PBEsol run on ordered Mg0.75Zn0.25O (P-6m2), +1.5% biaxial strain in the (0001) plane finished: strain-induced change in total energy = 3.268 meV atom⁻¹, direction-averaged in-plane stress σ_ip (positive for tension) = 3.385 GPa
r2SCAN run on AgCuZnSiSe4 (I-4), -1% biaxial strain in the (100) plane finished: strain-induced change in total energy = 0.996 meV atom⁻¹, direction-averaged in-plane stress σ_ip (positive for tension) = -0.718 GPa
PET-OMat-S (machine-learned potential) run on ordered In0.5Al0.5Sb (P3m1), -2.25% biaxial strain in the (0001) plane finished: strain-induced change in total energy = 10.25 meV atom⁻¹, direction-averaged in-plane stress σ_ip (positive for tension) = -2.260 GPa
r2SCAN run on GeSi2 (P-3m1), +0.5% biaxial strain in the (0001) plane finished: strain-induced change in total energy = 0.646 meV atom⁻¹, direction-averaged in-plane stress σ_ip (positive for tension) = 1.081 GPa
GFN1-xTB (tight binding) run on SiC (Cmmm), +6.75% shear strain between [010] and [100] finished: strain-induced change in total energy = 2.979 meV atom⁻¹, τ = 0.948 GPa
LDA run on TiSnS4 (P3m1), -3% biaxial strain in the (0001) plane, other dimensions held finished: strain-induced change in total energy = 21.87 meV atom⁻¹, direction-averaged in-plane stress σ_ip (positive for tension) = -6.039 GPa
r2SCAN run on ScAlPAs (R3m), +0.5% biaxial strain in the (11-20) plane finished: strain-induced change in total energy = 0.461 meV atom⁻¹, direction-averaged in-plane stress σ_ip (positive for tension) = 0.604 GPa
PET-MAD-S 1.6 (machine-learned potential) run on NH4At (Imm2), +1% biaxial strain in the (001) plane finished: strain-induced change in total energy = 0.191 meV atom⁻¹, direction-averaged in-plane stress σ_ip (positive for tension) = 0.166 GPa
r2SCAN run on MgCd2S3 (P-3m1), +4.5% biaxial strain in the (0001) plane, other dimensions held finished: strain-induced change in total energy = 42.18 meV atom⁻¹, direction-averaged in-plane stress σ_ip (positive for tension) = 7.009 GPa
PET-OMat-S (machine-learned potential) run on beta-silver tetraiodocadmate (I-42m), -2.4% biaxial strain in the (100) plane finished: strain-induced change in total energy = 2.020 meV atom⁻¹, direction-averaged in-plane stress σ_ip (positive for tension) = -0.334 GPa
PBEsol run on rock salt gallium mononitride (Fm-3m), +2% uniaxial strain along [001], other dimensions held finished: strain-induced change in total energy = 3.326 meV atom⁻¹, uniaxial normal stress (compression negative) = 6.425 GPa
HISS run on Ge3Si2C (P3m1), +1% biaxial strain in the (10-10) plane, other dimensions held finished: strain-induced change in total energy = 3.056 meV atom⁻¹, direction-averaged in-plane stress σ_ip (positive for tension) = 2.677 GPa